DFT results

* bond scission of adsorbed CH₂C(O)CHNCH₂O that gives CH₂C(O)CHNCHO* and H* on copper (111): RPBE//rev-vdW-DF2 forward activation barrier from the adsorbed reactant 1.21 eV
* bond scission of adsorbed CCHCHCCCHO that gives CCHCHCCCO* and H* on rhodium (211): RPBE//rev-vdW-DF2 forward activation barrier from the adsorbed reactant 0.78 eV
* bond scission of adsorbed SiHCl₂ that gives SiHCl* and Cl* on ruthenium (0001): rev-vdW-DF2 (remark: this method missed its lab check; the barrier may be far too high, as the path may not begin at the reactant's lowest pose) forward activation barrier from the adsorbed reactant 0.57 eV
* AlClI₂* dissociation to AlI₂* + Cl* on the Al₃Sc(111) surface exposing both Al and Sc: r²SCAN+rVV10//rev-vdW-DF2 (remark: the same calculation in rev-vdW-DF2 missed its lab check) forward activation barrier from the adsorbed reactant 0.33 eV, apparent activation barrier, referenced to the gas-phase reactant -2.01 eV
* Mo–ring bond cleavage in Mo(cyclo[CCHCHCHCH])(CH₂CHCH₂)(CO)₂* on Mo(321) to give adsorbed Mo(CH₂CHCH₂)(CO)₂ and adsorbed cyclo[CCHCHCHCH]: rev-vdW-DF2 (remark: this method missed its lab check; the saddle has no imaginary mode on a rigid slab) forward activation barrier from the adsorbed reactant 0.64 eV
* bond scission of adsorbed SiH₂Cl that gives SiHCl* and H* on iridium (111): RPBE//rev-vdW-DF2 (remark: the saddle is mainly another motion than the bond's breaking) forward activation barrier from the adsorbed reactant 0.09 eV
* CH₃OH(a) → CH₃(a) + OH(a), NiSi(111), Ni/Si termination: r²SCAN+rVV10//rev-vdW-DF2 (remark: the same calculation in rev-vdW-DF2 missed its lab check) forward activation barrier from the adsorbed reactant 0.86 eV, apparent activation barrier, referenced to the gas-phase reactant -0.18 eV
* decomposition of adsorbed Si₃H₈ to adsorbed SiH₃SiH₂SiH₂ and adsorbed H on silicon-terminated CoSi₂(111) with 16.1 preadsorbed silicon atoms per square nanometer, A = 1.12 nm²: optB88-vdW//rev-vdW-DF2 (remark: the same calculation in rev-vdW-DF2 missed its lab check on clean surfaces' barriers) forward activation barrier from the adsorbed reactant 0.65 eV, reverse Ea relative to isolated adsorbed products 1.57 eV, apparent activation barrier, referenced to the gas-phase reactant 0.07 eV
* dissociation of adsorbed OH into adsorbed H and O on N/Ti-terminated TiN(100): RPBE//rev-vdW-DF2 forward activation barrier from the adsorbed reactant 1.15 eV
* SiH₂Cl₂* dissociation to SiHCl₂* + H* on the Ti₅Si₃(0001) surface exposing both Si and Ti: optB88-vdW//rev-vdW-DF2 (remark: the same calculation in rev-vdW-DF2 missed its lab check; the program warned about an electronic state; the saddle has no imaginary mode on a rigid slab; it probably has a faster way to split) forward activation barrier from the adsorbed reactant 0.41 eV
* IrAl(110), Al/Ir-terminated: cyclo[C(CHCH₃)CHCHCHCH]* → cyclo[C(CHCH₂)CHCHCHCH]* + H*: rev-vdW-DF2 (remark: this method missed its lab check) forward activation barrier from the adsorbed reactant 0.58 eV, apparent activation barrier, referenced to the gas-phase reactant -1.84 eV
* the reaction AlH3* → AlH2* + H* on Al/Ni-terminated NiAl(110): r²SCAN+rVV10//rev-vdW-DF2 (remark: the same calculation in rev-vdW-DF2 missed its lab check; the top lies below the separated reactants or products) forward activation barrier from the adsorbed reactant -0.03 eV, apparent activation barrier, referenced to the gas-phase reactant -2.55 eV